Compound  Space group  Theory  K_0 [GPa]
CaPbMo2O8  I-4  CHGNet 0.3.0 (machine-learned potential)  67